Calculated properties

ordered As2S1.5Se1.5 (Cm, #8) by PET-OMat-S+D3(BJ) (machine-learned potential) => compression modulus 30 GPa
Al4ScYN6 (Pm, #6) by PET-MAD-S 1.6+D3(BJ) (machine-learned potential) => compression modulus 124 GPa
cubic perovskite barium plumbate by MACE-MPA-0 (machine-learned potential) => compression modulus 97 GPa
ordered In0.2Ga0.8P0.4Sb0.6 (Imm2, #44) by PET-MAD-S 1.6 (machine-learned potential) => compression modulus 56 GPa
Al8TaNb2Ti (Cm, #8) by PET-OMAD-S (machine-learned potential) => compression modulus 124 GPa
ordered Ti2Mo0.5W0.5NiSi4 (Cm, #8) by PET-OMat-S (machine-learned potential) => compression modulus 157 GPa
ordered Cd0.75Zn0.25Te0.75S0.25 (R3m, #160) by PET-MAD-S 1.6+D3(BJ) (machine-learned potential) => compression modulus 46 GPa
ordered Mg0.75Zn0.125Cd0.125S (P-1, #2) by MACE-MPA-0 (machine-learned potential) => compression modulus 71 GPa
CoAg (P-6m2) by PBEsol => compression modulus 156 GPa
W6Nb (C2/m, #12) by PET-OMat-S (machine-learned potential) => compression modulus 276 GPa
BiSbSeTe2 (C2/m, #12) by PET-MAD-S 1.6+D3(BJ) (machine-learned potential) => compression modulus 35 GPa
ordered Sn0.5Si0.5O2 (Cmmm, #65) by MACE-MPA-0 (machine-learned potential) => compression modulus 227 GPa
MnFeCo2 (P4mm) by PBEsol (remark: doubtful) => compression modulus 171 GPa
zincblende Si0.5Ge0.5 (F-43m, #216) by LDA => compression modulus 84 GPa
SnHfCl8 (P2, #3) by SevenNet-0+D3(BJ) (machine-learned potential) => compression modulus 13 GPa
beta-MgCl2 (P-3m1) by PBE+D4 => compression modulus 25 GPa